Simulation summary

Ba<sub>2</sub>Pt<sub>4</sub>AuGe<sub>3</sub> (P-4m2); r²SCAN; permittivity at 633 nm (ε1) -0.81; permittivity at 633 nm (ε2) 12
Sr2Ir5Si4 (Fmmm); r²SCAN; permittivity at 633 nm (ε1) -1.7; permittivity at 633 nm (ε2) 13
Ag4Au3In (C2/m); r²SCAN; permittivity at 633 nm (ε1) -18; permittivity at 633 nm (ε2) 6.5
Cu<sub>2</sub>PtSi (Immm); r²SCAN; permittivity at 633 nm (ε1) -4.0; permittivity at 633 nm (ε2) 18
La<sub>2</sub>Ni<sub>4</sub>ZnGe<sub>3</sub> (P-4m2); r²SCAN; permittivity at 633 nm (ε1) -4.4; permittivity at 633 nm (ε2) 16
La<sub>2</sub>Ni<sub>3</sub>AlSi<sub>4</sub> (P-4m2); r²SCAN; permittivity at 633 nm (ε1) 3.0; permittivity at 633 nm (ε2) 16
ZrNbMo (I4mm); r²SCAN; permittivity at 633 nm (ε1) 1.3; permittivity at 633 nm (ε2) 34
YAuGeTe<sub>3</sub> (Cmcm); r2SCAN+rVV10; permittivity at 633 nm (ε1) 20; permittivity at 633 nm (ε2) 17
PdZn<sub>2</sub>In (Cmcm); r²SCAN; permittivity at 633 nm (ε1) -9.6; permittivity at 633 nm (ε2) 17
RbKPb<sub>2</sub>Bi<sub>2</sub> (Imm2); r2SCAN+rVV10; permittivity at 633 nm (ε1) -17; permittivity at 633 nm (ε2) 14
ScRh<sub>6</sub>Al<sub>5</sub> (Cmmm); r²SCAN; permittivity at 633 nm (ε1) 2.1; permittivity at 633 nm (ε2) 16
PdTi<sub>3</sub>S<sub>6</sub> (R-3); r²SCAN; permittivity at 633 nm (ε1) 5.5; permittivity at 633 nm (ε2) 13